First-principles data

CuAl (space group Cmcm)
functional: r2SCAN
R at λ = 450 nm: 61 %
R at λ = 550 nm: 62 %
R at λ = 633 nm: 65 %
R at λ = 650 nm: 66 %

Au₄Ge (space group Cmmm)
functional: r2SCAN
R at λ = 450 nm: 56 %
R at λ = 550 nm: 60 %
R at λ = 633 nm: 69 %
R at λ = 650 nm: 72 %

Ru₂ZnSi₂ (space group P4/mbm)
functional: r2SCAN
R at λ = 450 nm: 42 %
R at λ = 550 nm: 41 %
R at λ = 633 nm: 47 %
R at λ = 650 nm: 47 %

Ba2BiSb2 (space group P4/mbm)
functional: r2SCAN+rVV10
R at λ = 450 nm: 40 %
R at λ = 550 nm: 44 %
R at λ = 633 nm: 46 %
R at λ = 650 nm: 46 %

ZrCoPdZn (space group F4̄3m)
functional: r2SCAN
R at λ = 450 nm: 45 %
R at λ = 550 nm: 53 %
R at λ = 633 nm: 50 %
R at λ = 650 nm: 50 %

Y₅CS₅ (space group C2/m)
functional: r2SCAN
R at λ = 450 nm: 18 %
R at λ = 550 nm: 22 %
R at λ = 633 nm: 21 %
R at λ = 650 nm: 20 %

Ir₁₁Zn₆B₆ (space group Pmmm)
functional: r2SCAN
R at λ = 450 nm: 43 %
R at λ = 550 nm: 48 %
R at λ = 633 nm: 49 %
R at λ = 650 nm: 49 %

ZrCuAuAl (space group P6₃mc)
functional: r2SCAN
R at λ = 450 nm: 52 %
R at λ = 550 nm: 51 %
R at λ = 633 nm: 47 %
R at λ = 650 nm: 47 %

Ba₂MgIn₃Sn₄ (space group P4̄m2)
functional: r2SCAN
R at λ = 450 nm: 61 %
R at λ = 550 nm: 58 %
R at λ = 633 nm: 56 %
R at λ = 650 nm: 55 %

ZrTi7N8 (space group Fm-3m)
functional: r2SCAN
R at λ = 450 nm: 18 %
R at λ = 550 nm: 73 %
R at λ = 633 nm: 87 %
R at λ = 650 nm: 88 %

Ca₂Rh₃PdGe₄ (space group P4̄m2)
functional: r2SCAN
R at λ = 450 nm: 47 %
R at λ = 550 nm: 56 %
R at λ = 633 nm: 68 %
R at λ = 650 nm: 71 %

Ir₂InGa₂ (space group I4/mmm)
functional: r2SCAN
R at λ = 450 nm: 48 %
R at λ = 550 nm: 47 %
R at λ = 633 nm: 54 %
R at λ = 650 nm: 56 %